First-principles data

1. zincblende GaAs, hydrogen-tin pair (H_i–Sn_Ga), net charge 0 e: DFT-r2SCAN 3-atom average of the As net atomic charge (Bader) at 2.6 Å from the defect center -0.67 e, 3-atom average of the Ga net atomic charge (Bader) at 3.0 Å from the defect center 0.70 e, 3-atom average of the As net atomic charge (Bader) at 3.5 Å from the defect center -0.65 e, net atomic charge from Bader analysis for one As atom 3.7 Å from the center of the defect -0.67 e, 4-atom average of the Ga net atomic charge (Bader) at 4.3 Å from the defect center 0.67 e, net atomic charge from Bader analysis for one As atom 4.7 Å from the center of the defect -0.67 e
2. zincblende AlAs, scandium on the aluminum site, net charge 0 e: DFT-r2SCAN 4-atom average of the As net atomic charge (Bader) at 2.6 Å from the defect center -1.91 e, 11-atom average of the Al net atomic charge (Bader) at 4.1 Å from the defect center 1.99 e, 4-atom average of the As net atomic charge (Bader) at 4.7 Å from the defect center -1.99 e
3. diamond-cubic Ge, indium-arsenic pair (In_Ge–As_Ge), at the measured lattice, charge 0, atom: As with 3 Ge at 2.46 Å and 1 In at 2.62 Å, part of the defect: DFT-r2SCAN ground-state Bader charge of As -0.50 e